cubic ErGaF6 [No. 225]; G₀W₀@r²SCAN (remark: 4f levels left out); calculated Eg^QP (G₀W₀): 11.59 eV
Li2CdTiO4 [I-42m]; HSE06; calculated bandgap energy: 4.54 eV
hexagonal TiReB [No. 189]; r2SCAN; magnetic moment: 0.00 μB/atom
orthorhombic Na2NiP2 [No. 63], (110) surface; the study of adsorption in HSE06+D4 (starting from r²SCAN's structures) (remark: at this coverage); adsorption energy of hydrogen from HSE06 with the D4 dispersion correction: 0.68 eV; ΔΔE_ads(H − CO) with the D4-corrected HSE06 hybrid functional: 0.96 eV
rhombohedral MgIn2Se2S2 [No. 166]; r²SCAN+rVV10; bulk modulus K: 35 GPa
tetragonal Ti2MnCo5B2 [No. 127]; r2SCAN; bulk modulus K: 211 GPa
rhombohedral KMg5Sn2 [No. 166], (0001) surface, slab: large; RPBE (remark: relaxed again to a volume 8% larger than its try's); RPBE ΔE_ads(*Cl): -2.02 eV; OH adsorption energy using the revised PBE functional of Hammer, Hansen and Nørskov: -1.13 eV; Cl adsorption energy minus OH adsorption energy (RPBE): -0.89 eV
tetragonal Hf2GaSb3 [No. 115], (112) surface; r2SCAN; workfunction: 4.48 eV